Computed values

* BaPdAl in No. 57: r²SCAN quadrupole coupling size (Pd) 142 MHz, highest NQR line (Pd) 42.7 MHz, field gradient Vzz (Al) -2.21 ×10²¹ V/m², field gradient's asymmetry (Al) 0.19, quadrupole coupling size (Al) 7.83 MHz, highest NQR line (Al) 2.33 MHz
* SrNi2P4 in No. 139: r²SCAN quadrupole coupling size (Ni) 3.25 MHz, highest NQR line (Ni) 1.62 MHz, field gradient Vzz (P) 7.18 ×10²¹ V/m², field gradient's asymmetry (P) 0.58
* RbTa(AsO4)2 in No. 12: r²SCAN quadrupole coupling size (Ta) 568 MHz, highest NQR line (Ta) 109 MHz, field gradient Vzz (As) -12.9 ×10²¹ V/m², field gradient's asymmetry (As) 0.15, quadrupole coupling size (As) 96.9 MHz, highest NQR line (As) 48.6 MHz
* Mn2HfTe4 in No. 12: r²SCAN+rVV10 quadrupole coupling size (Hf) 686 MHz, highest NQR line (Hf) 139 MHz